With HSE06+SOC, we obtain for LaAsTe [Pnma, #62] a S_c (undoped, 300 K) of -475 μV/K, a S_c (undoped, 600 K) of -197 μV/K and a S_c (undoped, 900 K) of -89 μV/K.
Calculations on ZnScRhO4 [Imma, #74] with r2SCAN+SOC (remark: The undoped crystal's own electrons and holes change the coefficient by 10 μV/K or more up to 10¹⁸ per cm³ at 900 K, and the second set's often at heavier doping and lower temperature too. Those values hang on the gap, and on giving electrons and holes the same relaxation time. r2SCAN usually makes a gap too narrow. HSE06 gives these bands a gap of 2.66 eV) yield a thermopower S (undoped, T = 600 K) of -590 μV/K and a thermopower S (undoped, T = 900 K) of -435 μV/K.
Calculations on ZrSnTe4 [Cmc21] with r2SCAN+SOC (remark: The undoped crystal's own electrons and holes change the coefficient by 10 μV/K or more up to 10¹⁹ per cm³ at 600 K and up to 10²⁰ at 900 K, and the second set's often at heavier doping and lower temperature too. Those values hang on the gap, and on giving electrons and holes the same relaxation time. r2SCAN usually makes a gap too narrow. HSE06 gives these bands a gap of 0.50 eV) yield a Seebeck coefficient S_a of the undoped material at 300 K of -158 μV/K, a Seebeck coefficient S_a of the undoped material at 600 K of -134 μV/K, a Seebeck coefficient S_a of the undoped material at 900 K of -78 μV/K, an undoped b-axis Seebeck coefficient at 300 K of -107 μV/K, an undoped b-axis Seebeck coefficient at 600 K of -18 μV/K and an undoped b-axis Seebeck coefficient at 900 K of 24 μV/K.
Calculations on antimonselite (Sb2Se3) with HSE06+SOC yield a thermopower S (undoped, T = 900 K) of -381 μV/K.
With r2SCAN+SOC, we obtain for CaGa2 [P63/mmc] (remark: The undoped crystal's own electrons and holes change the coefficient by 10 μV/K or more up to 10²⁰ per cm³ at 300 K, up to 10²⁰ at 600 K and up to 10²¹ at 900 K, and the second set's often at heavier doping and lower temperature too. Those values, of which some even have their sign reversed, hang on the overlap, and on giving electrons and holes the same relaxation time. r2SCAN can close a real gap. HSE06 gives these bands no gap) a Seebeck coefficient S_a of the undoped material at 300 K of -18 μV/K, a Seebeck coefficient S_a of the undoped material at 600 K of -37 μV/K, a Seebeck coefficient S_a of the undoped material at 900 K of -51 μV/K, a S_c (undoped, 300 K) of 13 μV/K, a S_c (undoped, 600 K) of 20 μV/K and a S_c (undoped, 900 K) of 23 μV/K.
With HSE06+SOC, we obtain for Ba2MgP2 [Cmc2_1, #36] a Seebeck coefficient S_a of the undoped material at 900 K of -464 μV/K, an undoped b-axis Seebeck coefficient at 900 K of -320 μV/K and a S_c (undoped, 900 K) of -376 μV/K.
With r2SCAN+SOC, we obtain for Zn2Si2As3P [C2, #5] a thermopower S (undoped, T = 900 K) of -62 μV/K.
With r2SCAN+SOC, we obtain for GeAsP [P21] (remark: The undoped crystal's own electrons and holes change the coefficient by 10 μV/K or more up to 10¹⁸ per cm³ at 900 K, and the second set's often at heavier doping and lower temperature too. Those values hang on the gap, and on giving electrons and holes the same relaxation time. r2SCAN usually makes a gap too narrow. HSE06 gives these bands a gap of 1.42 eV) a thermopower S (undoped, T = 600 K) of -241 μV/K and a thermopower S (undoped, T = 900 K) of -171 μV/K.